Simulation summary

formula & symmetry & system & theory & remark & result \\
\hline
amorphous In-Ga-Zn oxide (In:Ga:Zn = 2:2:1) & - & O atom (bonded to 3 In and 1 Ga at 1.87 to 2.25 Å), defect-free, quenched sample 1 & r2SCAN meta-GGA & such values missed their lab check; a learned potential made the glass & ¹⁷O quadrupole coupling constant (C_Q) -2.61 MHz; quadrupole asymmetry parameter η 0.81 \\
Ir & Fm$\bar{3}$m & interstitial sulfur (S$_{\mathrm{i}}$) diffusion, rate-limiting transition state for 3D diffusion, S adjacent to 4 Ir & r2SCAN meta-GGA & - & Bader charge on S -0.12 e; QTAIM atomic basin volume of S 10.0 Å³ \\
dipolar dissociation (DD) channel e + MoH$_2$Cl$_4$ → H⁻ + [MoHCl$_4$]⁺ + e (gas phase, rearranged cation) & - & - & ωB97M-V//ωB97X-D3(BJ) & not checked against measurements; unsure, as CCSD(T) disagrees; the neutral has a lower form & thermochemical threshold at 0 K 8.72 eV \\
gaseous W(CO)(NH3) & - & name: ammine(carbonyl)tungsten & ωB97M-V without VV10//ωB97X-D3(BJ) & not checked against measurements & mean static electronic polarisability 17.2 Å³ \\
one Pt atom on free-standing monolayer 1T-HfSe2 with two Se vacancies, one in each face and as close as they can be & - & - & RPBE on r²SCAN+rVV10 geometries & the same calculation in r2SCAN+rVV10 missed its lab check; the empty opening is metastable & −ΔE$_{ads}$ at the most stable site, relative to the free atom 6.48 eV; ΔE at the most stable site, relative to an adatom on the defect-free sheet -2.79 eV \\
amorphous-phase Al$_2$O$_3$ & - & reaction Al-O + NH3 → Al-NH2 + H-O of one molecule with one Al-O bond, single typical site: bond length 1.82 Å, Al under attack with 5 O neighbors, departing O with 3 Al neighbors and angles to the bond of 118° and 132° & PBE0-D3(BJ) on r²SCAN+rVV10 geometries & a learned potential made the glass & calculated supercell bandgap at the Γ point prior to insertion of the molecule 6.23 eV; calculated zone-centre energy gap of the cell before the neighbouring molecule reacts 6.25 eV \\
TiZrPb$_2$O$_6$ & R3m & substitutional hafnium on the lead site, substitutional site 3a, coordination number 9 with O ligands, mean bond length at the site 2.77 Å & HSE06 hybrid DFT & a lower state may be missing & zero-phonon line (ZPL) for hole capture at q = +1 3.05 eV; Franck-Condon shift d$_{FC}$ for capture of a hole by a center of charge +1 0.98 eV; average phonon energy ⟨ħω⟩ for hole trapping at a defect of charge +1 75 meV; lower bound on the Huang–Rhys factor S for hole capture in charge state +1 13.2; classical activation energy for non-radiative capture of a hole by the defect with charge +1 1.08 eV; vertical emission energy for radiative hole capture by the +1 state 2.06 eV \\
Ga replacing one Rh atom at a depth of 0.5 Å in Si-terminated RhSi(011) (MnP structure) & - & unit cell with b < a < c, Ga leaves the site during geometry optimization & BEEF-vdW on rescaled rev-vdW-DF2 geometries & the same calculation in rev-vdW-DF2 missed its lab check on pure metals & formation energy of substitutional Ga at the Rh site relative to GaH$_3$(g) − 3/2 H$_2$(g) and Rh(s) 0.07 eV \\
bare TiN(100) slab & - & MoCl5 adsorbed on a full inhibitor layer of hexafluoroacetylacetone (enol) (bound by Hhfac → C5HO2F6* + ½ H2; 2.8 per nm²), supercell area of 1.78 nm² & r²SCAN+rVV10 & not checked against measurements; the adsorbed precursor is ionized, so this holds only at about one per cell & E$_{ads}$ of the molecule (negative = bound) -0.83 eV \\
aqueous-phase reaction of HF, aided by H$_3$O⁺, with the silicon nitride model compound SiF$_3$-NHSiH$_3$ to break the Si–N bond & - & 3 additional explicit water molecules, 1 M preassociated etchant, associative pathway & r²SCAN-D4/SMD//B3LYP-D4 & this method missed its lab check; a structure keeps a stray imaginary mode & relative Gibbs energy of the post-reaction complex (25 °C, separated reactants as zero) -66.0 kJ/mol \\
layered hexagonal Al$_{0.75}$Sc$_{0.25}$N doped with 4.17 cat% B, held flat & - & fully relaxed, single Al$_{34}$Sc$_{12}$B$_2$N$_{48}$ SQS & r²SCAN+rVV10 & not checked against measurements & a-axis lattice constant 3.349 Å; lattice parameter c 4.316 Å \\
La on Zr's site in a stack of orthorhombic Hf0.5Zr0.5O2 between W(001) electrodes with 6.0 more O per nm² & - & in orthorhombic Hf$_{0.5}$Zr$_{0.5}$O$_2$, 8.0 Å from the outermost electrode plane at interface 1, site coordinated by 7 O, areal density 7.5×10¹³ cm⁻² & HSE06 hybrid DFT & one site in one model; a hybrid's energy for a metal is a doubtful reference; not checked against measurements & defect formation energy (DFE) at the electrode's E$_F$, w.r.t. La(dhcp) and Zr(hcp) 0.84 eV \\
In$_2$O$_3$ with an amorphous structure & - & O atom (bonded to 4 In at 2.13 to 2.49 Å), melt-quench model no. 1, without defects & r²SCAN with semicore states & such values missed their lab check; a learned potential made the glass & ¹⁷O quadrupole coupling constant (C_Q) 3.39 MHz \\
P on Se's site beside a vacancy of Se across the layer in free-standing monolayer 2H-WSe2 & - & - & HSE06 hybrid DFT & - & q at E$_F$ = E$_{VBM}$ + E$_g$/2 -1 e; upper limit of the stable charge-state range 1 e; most negative stable charge state -1 e \\
rutile GeO$_2$ & P4$_2$/mnm & substitutional aluminum on the germanium site, defects of charge -1 at 1×10²⁰ cm⁻³, no scattering by free electrons or holes, mean over crystal directions & PBEsol (partly with r²SCAN force constants) + T-matrix and Boltzmann transport & the same calculation in r2SCAN missed its lab check on dopants that give free carriers; the defect's scattering is probably a little low & loss of lattice thermal conductivity (LTC) at 300 K 7.3 %; defect-induced thermal resistivity at 300 K 1.8 m K/kW \\
a-SiO$_2$ with a surface OH coverage of 4.1 per nm² & - & reaction [C4H10O2Si]H* + HfCl4 → [C4H10O2Si]HfCl3* + HCl at a full inhibitor layer of butyltrihydroxysilane (bound by Si(nBu)(OH)3 + H* → SiC4H11O2* + H2O; 2.8 per nm²), less one molecule per cell,, supercell area of 1.45 nm² & HSE06-D3(BJ)//r²SCAN+rVV10 & not checked against measurements; one patch of a glass that a learned potential made; the slab has a lower form & energy of the transition state with respect to the separated reactants -0.93 eV; E$_a$ from the adsorbed state 0.82 eV; reaction energy from the separated reactants to the adsorbed products -1.03 eV; reaction energy including product desorption, relative to the separated reactants -0.73 eV \\
clean Mo(110) surface & - & band of the scissor of CH2 bonded to C and S (one mode per cell) at the reacting site after the step EtSH → SEt* + H* (EtSH dissociates at a bond to H), simulation cell of 1.1 nm² & r²SCAN+rVV10 & such values missed their lab check in r2SCAN+rVV10; the product may have lower forms & harmonic wavenumber 1445 cm⁻¹ \\
lanthanum-doped wurtzite Al$_{0.75}$Sc$_{0.25}$N (2.08% of cation sites) & - & fully relaxed, single Al$_{35}$Sc$_{12}$LaN$_{48}$ SQS & r²SCAN+rVV10 & - & mass density 3.483 g cm⁻³; effective frequency of polar phonons polarised perpendicular to c 606 cm⁻¹; effective polar phonon frequency (∥ c) 500 cm⁻¹ \\
sinoite (Si$_2$N$_2$O) & - & pair made of an oxygen-on-nitrogen antisite and an oxygen-on-nitrogen antisite, charge -2, atom: O with 2 Si at 1.63 to 1.74 Å, part of the defect & HSE06 ΔSCF on r²SCAN geometries & such values missed their lab check & O 1s BE shift vs. pristine crystal -2.80 eV \\
amorphous In-Ga-Zn oxide (In:Ga:Zn = 1:2:1) & - & In atom (bonded to 6 O; 3.59 Å from the defect) at interstitial H (charge -1; as a hydroxyl; nearest metals Ga at 2.5 Å, Ga at 2.6 Å, Ga at 2.6 Å, In at 2.7 Å and Ga at 3.4 Å) & LAK on r²SCAN geometries & such values missed their lab check, which had only other elements; a learned potential made the glass; metals trap two of the electrons, and in HSE06 such forms are almost never as stable as charge +1; includes a lasting rearrangement of the glass & C_Q(¹¹⁵In) 178 MHz \\
gas-phase reaction HfEt4 + NH3 → HfEt3(NH2) + C2H6 & - & - & PBE0-D3(BJ) & not checked against measurements; the barrier from the reactants' complex may be much higher & one-step activation enthalpy at 298 K relative to the separated reactants 16.1 kJ/mol; entropy change from separated reactants to the transition state of one step (298 K, 1 bar) -171 J/(mol K) \\
silicon dangling bond back-bonded to one oxygen and two germanium atoms near the interface of HfO$_2$/SiO$_2$ on Si$_{0.75}$Ge$_{0.25}$(001) biaxially strained to match silicon & - & 0.4 Å into the Si0.75Ge0.25 from interface 4, the lower (001) face of Si0.75Ge0.25 against SiO2, total charge 0, reaction: among the atoms of Si• + H2S, a step that breaks Hf-S and forms Si-S and Hf-H & HISS + transition-state theory with a kT/h prefactor & one path at one site in one model; a more direct path may be much lower; not checked against measurements & common logarithm of the forward rate coefficient in s⁻¹, with zero-point correction, at 125 °C 4.1; common logarithm of the forward rate coefficient in s⁻¹, with zero-point correction, at 400 °C 7.9; log10(k$_{rev}$/s⁻¹) with zero-point energy correction at 125 °C 9.6; log10(k$_{rev}$/s⁻¹) with zero-point energy correction at 400 °C 11.2 \\
gas-phase dissociative electron attachment e⁻ + LaCl3(NHMe2) → LaCl2(NHMe2) + Cl⁻ & - & - & PBE0-D3(BJ)//ωB97X-D3(BJ) & not checked against measurements & thermochemical threshold at 0 K 2.06 eV \\
amorphous phase of In-Ga-Zn-O with 10:1:1 cation stoichiometry & - & In atom (with a share of the trapped electrons; neighbours O at 2.12, 2.13, 2.15 and 2.35 Å; nearest metal Zn at 3.00 Å; 2.68 Å from the defect) at interstitial H (charge -1; as a hydroxyl; nearest metals In at 2.6 Å, In at 2.7 Å, In at 2.7 Å, In at 2.8 Å and In at 2.9 Å) & HSE06 ΔSCF on r²SCAN geometries & not checked against measurements; a learned potential made the glass; it may ionize in a larger cell; metals trap two of the electrons, and in HSE06 such forms are almost never as stable as charge +1; without the cell's charged background, about 0.2 eV higher per unit of positive charge & ΔE$_B$(In 3d) with respect to the pristine-film In average -0.07 eV \\